crystal; space group; functional; enthalpy of formation [eV per atom]
rhombohedral Cd4Zn3S7; No. 160; PET-OMat-S (machine-learned potential); -0.69
NbAuAl; P-6m2; r2SCAN+rVV10; -0.29
orthorhombic ordered Si0.5Ge0.5; No. 45; r2SCAN; 0.19
cubic ZrRhAs; No. 216; PET-OMat-S (machine-learned potential); -1.01